| Compound | System | Functional | Remark | Length of the shortest adsorbate-to-surface F-Zn bond [Å] | Length of the shortest adsorbate-to-surface Mo-O bond [Å] | Minimum H-bond length, surface O-H···F (H···acceptor distance) [Å] | Largest Δr(Mo–F) upon adsorption [Å] |
|---|---|---|---|---|---|---|---|
| MoF6 adsorbed on hydroxylated wurtzite ZnO(10-10), with 3.0 terminal OH, 3.0 bridging OH and 3.0 H2O per nm² | coverage 0.75 × 10¹⁴ cm⁻², molecular state | r2SCAN+rVV10 | at best metastable, as a reacted form is lower in r2SCAN+rVV10; a bond of the surface opens | 2.13 | 1.75 | 1.54 | 0.308 |